Q: What does GW (G₀W₀@PBEsol) give for HfNiGe in F-43m (-1.2% biaxial strain in the (001) plane)?
A: The calculated smallest direct gap is 1.853 eV.

Experimentally, unstrained SiC (cubic, F-43m) has a smallest direct gap of 6.0 eV (300 K).
Task: estimate the GW (G₀W₀@PBE) result for β-carborundum (ε_[110] = -2%, uniaxial).
Answer: calculated smallest direct gap 5.409 eV

Experiment gives CuI (F-43m) a band gap of 3.12 eV (γ, zincblende, direct).
Q: What does GLLB-SC give for gamma-CuI in F-43m?
A: The calculated smallest direct gap is 2.614 eV.

In experiments on AlN (P63mc), the band gap is 6.2 eV (wurtzite, 300 K, direct).
Q: What does r2SCAN give for wurtzite aluminium nitride in P6₃mc, no. 186?
A: The calculated smallest direct gap is 4.932 eV.

Measurements on unstrained CaS (NaCl type, Fm-3m) find a smallest direct gap of 5.34 eV (single crystal, 2 K, direct gap at X point).
Task: estimate the PBE0@PBE result for NaCl-type calcium monosulfide (under biaxial strain of +1.6% in the (111) plane).
Answer: calculated smallest direct gap 5.078 eV

Task: estimate the PBEsol result for delafossite copper aluminum dioxide in R3̄m, no. 166 (at 4 GPa).
Answer: calculated smallest direct gap 2.549 eV

As measured, unstrained ZnSe (zincblende, F-43m) has a band gap of 2.7 eV (298 K).
Task: estimate the LDA result for zinc-blende ZnSe in F-43m (-2% uniaxial strain along [001]).
Answer: calculated smallest direct gap 1.048 eV

Q: What does GW (G₀W₀@PBE) give for GaAl3Sb2As2 in P-4m2?
A: The calculated smallest direct gap is 1.460 eV.